First-principles data

crystal; space group; method; remark; formation energy [eV per atom]
LaPdAl; C2/m; MACE-MPA-0 (machine-learned potential); -; -0.76
tungsten niobium carbide (W2Nb2C3); #12; rMS-RPBEl; doubtful: it includes the strain energy of another functional's geometry; -0.29
palladium bismuth telluride (Pd2BiTe); #187; DFT (PBEsol); -; -0.37
lithium hexafluorogermanate; #150; SCAN; doubtful: it includes the strain energy of another functional's geometry; -2.98
barium gold silver germanide (Ba2AuAg3Ge4); #115; PET-OMAD-S (machine-learned potential); -; -0.36
AgCuZnSiTe4; #82; SCAN+rVV10; -; -0.14
Cs4Pb2Cl4IBr3; #38; DFT (PBEsol); -; -1.62
intermetallic Ti3W; #71; TPSS; doubtful: it includes the strain energy of another functional's geometry; 0.03
TaHf2S4Se2; #156; HSE06+D3(BJ); doubtful: it includes the strain energy of another functional's geometry; -1.37
Ni2Al; I4/mcm; DFT (PBEsol); -; -0.20
W2TiS6; P-6m2; DFT (LDA); doubtful: it includes the strain energy of another functional's geometry; -1.10
Ca6Pt2Au; P-31m; PET-OMat-S (machine-learned potential); -; -0.64